{"formula": "GeSiS4", "sg": "No. 82", "xc": "PBE", "unit cell dimension a [Å]": 5.728, "lattice parameter c [Å]": 8.905}
{"formula": "ReIrLi2O6", "sg": "No. 146", "case": "Mo dopant on a Re site, 1 in 4", "xc": "PBEsol", "unit cell dimension a [Å]": 5.061, "lattice parameter c [Å]": 13.34, "average bond length at the dopant site (6 nearest neighbors) [Å]": 1.917, "per-atom volume change ΔV/V_0 [%]": 0.161}